{"formula": "Cu4O3", "sg": "I41/amd", "case": "(112) surface, ending in half a plane of Cu2O2 over Cu2O", "xc": "r2SCAN meta-GGA", "surface formation energy [J/m2]": 1.07}
{"formula": "YFe4Ge2 (100)", "sg": "P4_2/mnm, no. 136", "case": "Ge-terminated, with Fe beneath", "xc": "r2SCAN meta-GGA", "surface formation energy [J/m2]": 1.85}
{"formula": "Sr4RuO6 (11-20)", "sg": "R-3c, no. 167", "case": "terminated by 2 Sr, with 2 O beneath", "xc": "r2SCAN meta-GGA", "surface formation energy [J/m2]": 0.89}
{"formula": "cesium tetrabromozincate (Cs2ZnBr4)", "sg": "Pnma, no. 62", "case": "(100) facet, Br-terminated, with Cs beneath", "xc": "r2SCAN+rVV10", "surface formation energy [J/m2]": 0.23}